In2GaScAl2N6 (space group Cm) by rVV10 (remark: doubtful: it includes the strain energy of another functional's geometry) => energy of mixing from In2GaAl3N6 and In2GaSc3N6 in the P31m structure -9.395 meV/atom